Computed values

Crystal	Space group	Theory	Result
YScPd4Sn2	R-3m	r2SCAN	plasma energy 4.43 eV; vF,rms 5.42 ×10⁵ m/s; product of electrical resistivity ρ and carrier mean free path λ 14.4 ×10⁻¹⁶ Ω m²; plasma frequency along the direction where it is lowest 3.93 eV; highest plasma frequency ωp in any direction 4.66 eV; product of bulk resistivity and mean free path (ρ0λ) along the optimal axis 13.2 ×10⁻¹⁶ Ω m²
LaRh3Ga2	P6/mmm	r2SCAN	plasma energy 5.36 eV; vF,rms 5.99 ×10⁵ m/s; product of electrical resistivity ρ and carrier mean free path λ 11.6 ×10⁻¹⁶ Ω m²; plasma frequency along the direction where it is lowest 3.33 eV; highest plasma frequency ωp in any direction 8.01 eV; product of bulk resistivity and mean free path (ρ0λ) along the optimal axis 5.64 ×10⁻¹⁶ Ω m²
Zr5S2	C2/c	r2SCAN	plasma energy 2.20 eV; vF,rms 2.56 ×10⁵ m/s; product of electrical resistivity ρ and carrier mean free path λ 28.1 ×10⁻¹⁶ Ω m²; plasma frequency along the direction where it is lowest 1.61 eV; highest plasma frequency ωp in any direction 2.50 eV; product of bulk resistivity and mean free path (ρ0λ) along the optimal axis 22.7 ×10⁻¹⁶ Ω m²
Sr2IrZn6	P-3m1	r2SCAN	plasma energy 4.22 eV; vF,rms 5.76 ×10⁵ m/s; product of electrical resistivity ρ and carrier mean free path λ 16.7 ×10⁻¹⁶ Ω m²; plasma frequency along the direction where it is lowest 4.13 eV; highest plasma frequency ωp in any direction 4.41 eV; product of bulk resistivity and mean free path (ρ0λ) along the optimal axis 15.8 ×10⁻¹⁶ Ω m²
W2Si	Fddd	r2SCAN	plasma energy 3.32 eV; vF,rms 3.95 ×10⁵ m/s; product of electrical resistivity ρ and carrier mean free path λ 18.8 ×10⁻¹⁶ Ω m²; plasma frequency along the direction where it is lowest 2.72 eV; highest plasma frequency ωp in any direction 3.95 eV; product of bulk resistivity and mean free path (ρ0λ) along the optimal axis 14.1 ×10⁻¹⁶ Ω m²
Mg3In2Ga2	C2/m	r2SCAN	plasma energy 6.66 eV; vF,rms 10.1 ×10⁵ m/s; product of electrical resistivity ρ and carrier mean free path λ 12.0 ×10⁻¹⁶ Ω m²; plasma frequency along the direction where it is lowest 4.99 eV; highest plasma frequency ωp in any direction 7.40 eV; product of bulk resistivity and mean free path (ρ0λ) along the optimal axis 9.82 ×10⁻¹⁶ Ω m²
V5Ru6Pt	Immm	r2SCAN	plasma energy 2.63 eV; vF,rms 2.26 ×10⁵ m/s; product of electrical resistivity ρ and carrier mean free path λ 18.8 ×10⁻¹⁶ Ω m²; plasma frequency along the direction where it is lowest 2.19 eV; highest plasma frequency ωp in any direction 3.06 eV; product of bulk resistivity and mean free path (ρ0λ) along the optimal axis 14.7 ×10⁻¹⁶ Ω m²
Sm2Pt3Ge5	Ibam	r2SCAN	plasma energy 3.00 eV; vF,rms 5.12 ×10⁵ m/s; product of electrical resistivity ρ and carrier mean free path λ 29.9 ×10⁻¹⁶ Ω m²; plasma frequency along the direction where it is lowest 2.23 eV; highest plasma frequency ωp in any direction 3.54 eV; product of bulk resistivity and mean free path (ρ0λ) along the optimal axis 22.1 ×10⁻¹⁶ Ω m²
V4Cr3Rh	P4/mmm	r2SCAN	plasma energy 3.83 eV; vF,rms 4.20 ×10⁵ m/s; product of electrical resistivity ρ and carrier mean free path λ 16.2 ×10⁻¹⁶ Ω m²; plasma frequency along the direction where it is lowest 3.79 eV; highest plasma frequency ωp in any direction 3.90 eV; product of bulk resistivity and mean free path (ρ0λ) along the optimal axis 15.3 ×10⁻¹⁶ Ω m²
La8Ge3AsTe4	R-3m	r2SCAN+rVV10	plasma energy 2.34 eV; vF,rms 5.70 ×10⁵ m/s; product of electrical resistivity ρ and carrier mean free path λ 51.6 ×10⁻¹⁶ Ω m²; plasma frequency along the direction where it is lowest 2.26 eV; highest plasma frequency ωp in any direction 2.37 eV; product of bulk resistivity and mean free path (ρ0λ) along the optimal axis 50.4 ×10⁻¹⁶ Ω m²
Ca5Rh2Sb	I4/mcm	r2SCAN	plasma energy 2.11 eV; vF,rms 3.15 ×10⁵ m/s; product of electrical resistivity ρ and carrier mean free path λ 38.4 ×10⁻¹⁶ Ω m²; plasma frequency along the direction where it is lowest 1.89 eV; highest plasma frequency ωp in any direction 2.22 eV; product of bulk resistivity and mean free path (ρ0λ) along the optimal axis 35.3 ×10⁻¹⁶ Ω m²
Cu2Ag7	I4/mmm	r2SCAN	plasma energy 8.31 eV; vF,rms 12.6 ×10⁵ m/s; product of electrical resistivity ρ and carrier mean free path λ 9.32 ×10⁻¹⁶ Ω m²; plasma frequency along the direction where it is lowest 8.07 eV; highest plasma frequency ωp in any direction 8.77 eV; product of bulk resistivity and mean free path (ρ0λ) along the optimal axis 9.21 ×10⁻¹⁶ Ω m²
Ir3AuZn4	I4/mmm	r2SCAN	plasma energy 5.78 eV; vF,rms 7.15 ×10⁵ m/s; product of electrical resistivity ρ and carrier mean free path λ 12.1 ×10⁻¹⁶ Ω m²; plasma frequency along the direction where it is lowest 5.39 eV; highest plasma frequency ωp in any direction 5.96 eV; product of bulk resistivity and mean free path (ρ0λ) along the optimal axis 12.0 ×10⁻¹⁶ Ω m²
Nb4Mo3Re	Pmmm	r2SCAN	plasma energy 7.32 eV; vF,rms 8.20 ×10⁵ m/s; product of electrical resistivity ρ and carrier mean free path λ 7.90 ×10⁻¹⁶ Ω m²; plasma frequency along the direction where it is lowest 6.68 eV; highest plasma frequency ωp in any direction 7.77 eV; product of bulk resistivity and mean free path (ρ0λ) along the optimal axis 7.02 ×10⁻¹⁶ Ω m²
Sc4IrGa3	P4/mmm	r2SCAN	plasma energy 3.45 eV; vF,rms 4.40 ×10⁵ m/s; product of electrical resistivity ρ and carrier mean free path λ 19.7 ×10⁻¹⁶ Ω m²; plasma frequency along the direction where it is lowest 2.78 eV; highest plasma frequency ωp in any direction 3.74 eV; product of bulk resistivity and mean free path (ρ0λ) along the optimal axis 17.0 ×10⁻¹⁶ Ω m²
PdPt7Bi2As2	I4/mmm	r2SCAN	plasma energy 4.25 eV; vF,rms 4.90 ×10⁵ m/s; product of electrical resistivity ρ and carrier mean free path λ 15.4 ×10⁻¹⁶ Ω m²; plasma frequency along the direction where it is lowest 2.67 eV; highest plasma frequency ωp in any direction 4.85 eV; product of bulk resistivity and mean free path (ρ0λ) along the optimal axis 12.4 ×10⁻¹⁶ Ω m²
SrTiNiP2	I-4m2	r2SCAN	plasma energy 0.39 eV; vF,rms 1.26 ×10⁵ m/s; product of electrical resistivity ρ and carrier mean free path λ 451 ×10⁻¹⁶ Ω m²; plasma frequency along the direction where it is lowest 0.34 eV; highest plasma frequency ωp in any direction 0.46 eV; product of bulk resistivity and mean free path (ρ0λ) along the optimal axis 319 ×10⁻¹⁶ Ω m²
ScInSn	P21/c	r2SCAN	plasma energy 3.20 eV; vF,rms 5.11 ×10⁵ m/s; product of electrical resistivity ρ and carrier mean free path λ 26.6 ×10⁻¹⁶ Ω m²; plasma frequency along the direction where it is lowest 2.94 eV; highest plasma frequency ωp in any direction 3.53 eV; product of bulk resistivity and mean free path (ρ0λ) along the optimal axis 21.9 ×10⁻¹⁶ Ω m²
Sc7SbS5	Cmcm	r2SCAN	plasma energy 2.32 eV; vF,rms 2.42 ×10⁵ m/s; product of electrical resistivity ρ and carrier mean free path λ 24.0 ×10⁻¹⁶ Ω m²; plasma frequency along the direction where it is lowest 1.93 eV; highest plasma frequency ωp in any direction 2.57 eV; product of bulk resistivity and mean free path (ρ0λ) along the optimal axis 19.2 ×10⁻¹⁶ Ω m²
Ir2Pt	P-3m1	r2SCAN	plasma energy 8.22 eV; vF,rms 5.83 ×10⁵ m/s; product of electrical resistivity ρ and carrier mean free path λ 4.73 ×10⁻¹⁶ Ω m²; plasma frequency along the direction where it is lowest 7.26 eV; highest plasma frequency ωp in any direction 8.65 eV; product of bulk resistivity and mean free path (ρ0λ) along the optimal axis 4.35 ×10⁻¹⁶ Ω m²
SnMo6Te6	C2/m	r2SCAN+rVV10	plasma energy 1.21 eV; vF,rms 3.20 ×10⁵ m/s; product of electrical resistivity ρ and carrier mean free path λ 145 ×10⁻¹⁶ Ω m²; plasma frequency along the direction where it is lowest 0.25 eV; highest plasma frequency ωp in any direction 2.03 eV; product of bulk resistivity and mean free path (ρ0λ) along the optimal axis 56.2 ×10⁻¹⁶ Ω m²
La2Ni4IrSn3	P-4m2	r2SCAN	plasma energy 3.57 eV; vF,rms 3.49 ×10⁵ m/s; product of electrical resistivity ρ and carrier mean free path λ 14.5 ×10⁻¹⁶ Ω m²; plasma frequency along the direction where it is lowest 2.00 eV; highest plasma frequency ωp in any direction 4.14 eV; product of bulk resistivity and mean free path (ρ0λ) along the optimal axis 10.9 ×10⁻¹⁶ Ω m²
Ba2Zn4SnSi3	P4mm	r2SCAN	plasma energy 3.28 eV; vF,rms 7.48 ×10⁵ m/s; product of electrical resistivity ρ and carrier mean free path λ 36.4 ×10⁻¹⁶ Ω m²; plasma frequency along the direction where it is lowest 2.30 eV; highest plasma frequency ωp in any direction 3.68 eV; product of bulk resistivity and mean free path (ρ0λ) along the optimal axis 30.4 ×10⁻¹⁶ Ω m²
Ta3W	P4/mmm	r2SCAN	plasma energy 8.18 eV; vF,rms 6.74 ×10⁵ m/s; product of electrical resistivity ρ and carrier mean free path λ 5.25 ×10⁻¹⁶ Ω m²; plasma frequency along the direction where it is lowest 8.03 eV; highest plasma frequency ωp in any direction 8.48 eV; product of bulk resistivity and mean free path (ρ0λ) along the optimal axis 4.80 ×10⁻¹⁶ Ω m²
Pd8SbSe2	C2/m	r2SCAN	plasma energy 3.06 eV; vF,rms 3.60 ×10⁵ m/s; product of electrical resistivity ρ and carrier mean free path λ 20.4 ×10⁻¹⁶ Ω m²; plasma frequency along the direction where it is lowest 2.63 eV; highest plasma frequency ωp in any direction 3.42 eV; product of bulk resistivity and mean free path (ρ0λ) along the optimal axis 16.8 ×10⁻¹⁶ Ω m²
Hf4PdC2	Cmcm	r2SCAN	plasma energy 3.35 eV; vF,rms 4.10 ×10⁵ m/s; product of electrical resistivity ρ and carrier mean free path λ 18.9 ×10⁻¹⁶ Ω m²; plasma frequency along the direction where it is lowest 1.79 eV; highest plasma frequency ωp in any direction 4.89 eV; product of bulk resistivity and mean free path (ρ0λ) along the optimal axis 9.46 ×10⁻¹⁶ Ω m²
Ca2AlSn	P21/m	r2SCAN	plasma energy 2.57 eV; vF,rms 4.42 ×10⁵ m/s; product of electrical resistivity ρ and carrier mean free path λ 35.1 ×10⁻¹⁶ Ω m²; plasma frequency along the direction where it is lowest 1.57 eV; highest plasma frequency ωp in any direction 3.36 eV; product of bulk resistivity and mean free path (ρ0λ) along the optimal axis 22.9 ×10⁻¹⁶ Ω m²
Cu4AgZn5	P4/mmm	r2SCAN	plasma energy 8.82 eV; vF,rms 12.9 ×10⁵ m/s; product of electrical resistivity ρ and carrier mean free path λ 8.33 ×10⁻¹⁶ Ω m²; plasma frequency along the direction where it is lowest 8.14 eV; highest plasma frequency ωp in any direction 9.14 eV; product of bulk resistivity and mean free path (ρ0λ) along the optimal axis 7.65 ×10⁻¹⁶ Ω m²
LaIr2B2N	I4/mmm	r2SCAN	plasma energy 3.63 eV; vF,rms 6.26 ×10⁵ m/s; product of electrical resistivity ρ and carrier mean free path λ 25.6 ×10⁻¹⁶ Ω m²; plasma frequency along the direction where it is lowest 3.53 eV; highest plasma frequency ωp in any direction 3.82 eV; product of bulk resistivity and mean free path (ρ0λ) along the optimal axis 23.9 ×10⁻¹⁶ Ω m²
La2IrCuSn4	Amm2	r2SCAN	plasma energy 3.25 eV; vF,rms 5.18 ×10⁵ m/s; product of electrical resistivity ρ and carrier mean free path λ 26.1 ×10⁻¹⁶ Ω m²; plasma frequency along the direction where it is lowest 2.13 eV; highest plasma frequency ωp in any direction 3.97 eV; product of bulk resistivity and mean free path (ρ0λ) along the optimal axis 18.6 ×10⁻¹⁶ Ω m²
VCoIrZn	F-43m	r2SCAN	plasma energy 2.38 eV; vF,rms 2.65 ×10⁵ m/s; product of electrical resistivity ρ and carrier mean free path λ 23.9 ×10⁻¹⁶ Ω m²
Mg4RhCu	I422	r2SCAN	plasma energy 3.24 eV; vF,rms 5.86 ×10⁵ m/s; product of electrical resistivity ρ and carrier mean free path λ 29.3 ×10⁻¹⁶ Ω m²; plasma frequency along the direction where it is lowest 2.72 eV; highest plasma frequency ωp in any direction 3.46 eV; product of bulk resistivity and mean free path (ρ0λ) along the optimal axis 25.7 ×10⁻¹⁶ Ω m²